Simulation summary

monoclinic BaPd(NO2)4·H2O in P2_1/c, No. 14 by r²SCAN shifted to the HSE06 gap -> optical absorption edge at 1 μm⁻¹ (direct transitions only) 3.89 eV, theoretical absorption edge offset above Eg 0.03 eV, optical absorption edge at 10 μm⁻¹ (direct transitions only) 4.24 eV, coefficient of direct absorption for 589 nm light 0.00 per μm, theoretical maximum power conversion efficiency of a 0.5 μm thick solar cell from direct absorption 0.1 %
orthorhombic BaCN2 in Pnma, No. 62 by r²SCAN shifted to the HSE06 gap -> optical absorption edge at 1 μm⁻¹ (direct transitions only) 5.29 eV, theoretical absorption edge offset above Eg 0.86 eV, optical absorption edge at 10 μm⁻¹ (direct transitions only) 5.44 eV, coefficient of direct absorption for 589 nm light 0.00 per μm, theoretical maximum power conversion efficiency of a 0.5 μm thick solar cell from direct absorption 0.0 %